Simulation summary

Task: estimate the collision-limit rate theory on ωB97M-V//ωB97X-D3(BJ) result for the gas-phase reaction Ru(OH)Cl(CO)3 + H2O → Ru(OH)2(CO)3 + HCl (remark: this method missed its lab check on rates; no saddle was found, and the real rate may be far lower).
Answer: log10 of an upper bound on the reaction probability per collision (100 °C, high-pressure limit) -12.9, log10 of an upper bound on the reaction probability per collision (200 °C, high-pressure limit) -10.2, log10 of an upper bound on the reaction probability per collision (300 °C, high-pressure limit) -8.4 and log10 of an upper bound on the reaction probability per collision (400 °C, high-pressure limit) -7.2